Computed values

(110) Al2SiSe surface (No. 122), film thickness 10.1 Å by DFT (PBEsol) => surface energy γ 0.7 J m-2